Relaxed structures from a DFT study of the aqueous cleavage of the Y-O bond of Y(OH)F(H2O)-OY(OH)2(H2O) (a cluster model of Y2O3) by HF2⁻; 3 further explicit waters

They can include metastable forms and fragments. Learned potentials proposed many of the starting structures.

An intermediate (3 F, 14 H, 9 O and 2 Y atoms, charge -1, singlet), relaxed in B3LYP-D4 in a continuum of water:
28
pbc="F F F"
O -0.919 -0.505 -2.201
Y -1.461 0.099 -0.132
O -0.642 -1.701 0.939
O -1.468 1.173 2.101
O 0.531 1.213 -0.134
Y 2.6 0.257 -0.418
O 0.568 -0.39 2.982
O 1.739 -1.973 0.013
F 3.51 2.149 -0.824
F 4.331 -0.81 -1.128
F 2.87 0.277 1.734
O -2.249 2.34 -0.824
O 1.587 -0.141 -2.558
O -3.568 -0.349 -0.016
H 1.426 -0.12 2.576
H -1.143 -2.505 1.129
H -2.251 1.008 2.648
H 0.78 -1.951 0.367
H -0.713 0.728 2.572
H -1.614 2.9 -1.298
H 1.722 -2.547 -0.766
H 0.567 1.971 0.466
H 1.958 -0.858 -3.093
H -1.328 -1.229 -2.693
H 0.575 -0.331 -2.475
H -3.069 2.385 -1.341
H 0.157 -0.988 2.3
H -4.495 -0.104 0.075

An intermediate (3 F, 14 H, 9 O and 2 Y atoms, charge -1, singlet), relaxed in B3LYP-D4 in a continuum of water:
28
pbc="F F F"
O 0.961 -1.497 -1.616
Y -0.425 -1.607 0.13
O -1.737 -1.9 2.207
O -1.336 -3.555 -0.271
O -0.504 0.526 0.947
Y 1.129 2.042 0.448
O -0.692 3.277 -0.503
O 1.448 -1.942 1.351
F 0.919 3.056 2.309
F -1.448 1.695 -2.332
F 2.695 3.331 -0.242
O 1.086 1.099 -1.778
O 2.561 0.312 1.097
O -2.051 -0.589 -1.353
H -0.51 4.157 -0.863
H -1.517 -1.334 2.963
H -2.106 -3.966 0.14
H -1.843 0.314 -1.754
H 0.188 1.308 -2.139
H -1.843 -2.793 2.571
H 1.351 -2.155 2.289
H -1.374 0.897 1.146
H 3.417 0.195 0.659
H 1.837 -1.898 -1.541
H 2.143 -0.643 1.226
H 1.109 0.082 -1.751
H -1.078 2.727 -1.26
H -2.379 -1.138 -2.081

The products' complex (3 F, 14 H, 9 O and 2 Y atoms, charge -1, singlet), relaxed in B3LYP-D4 in a continuum of water:
28
pbc="F F F"
O 2.853 2.023 -1.367
Y 1.177 1.618 -0.052
O -0.046 3.481 -1.092
O 1.797 2.822 1.633
O -1.075 1.33 0.812
Y -1.444 -2.806 0.23
O -1.897 -0.69 -0.566
O 0.774 -2.368 -0.702
F -0.61 -4.567 1.15
F -1.994 -3.748 -1.604
F -3.314 -2.94 1.251
O 0.073 0.394 -1.859
O -0.389 -1.552 2.044
O 1.617 -0.416 0.808
H -2.773 -0.546 -0.95
H 0.463 4.284 -1.287
H 1.471 2.953 2.532
H 1.193 -1.618 -0.163
H -1.49 0.527 0.335
H -0.246 0.938 -2.594
H 0.722 -2.02 -1.606
H -1.103 1.119 1.757
H -0.84 3.787 -0.625
H 2.995 1.797 -2.295
H -0.073 -2.085 2.789
H 2.48 -0.575 1.216
H -0.748 -0.065 -1.468
H 0.426 -1.077 1.674
